Calculated properties

Formula & Case & Theory & Remark & Result \\
\hline
amorphous SiO2 surface at a coverage of 4.1 OH per nm² & Si atom (in C6H16NSi; bonded to N and 2 C, and to O of the surface) of the adsorbed product of the step O-H* + SiMe3(NEt2) → O-SiMe2(NEt2)* + CH4, coverage 0.69 × 10¹⁴ cm⁻² & r²SCAN+rVV10 & one small patch, and a learned potential made the glass; the surface is metastable, as it has a lower form; the product may have lower forms & bonded Si–N distance 1.76 Å; min. Si-C bond distance 1.85 Å; Si-C bond length (max) 1.86 Å; adsorbate–substrate bond distance d(Si–O) 1.64 Å; Δz above the uppermost heavy atom of the adsorbate-free surface 0.9 Å \\
β-silicon nitride & Si self-interstitial, charge state +3, Cs symmetry & PBEsol at r²SCAN's lattice & further local modes may be missing & defect bond length d_Si-N (shortest) 1.769 Å \\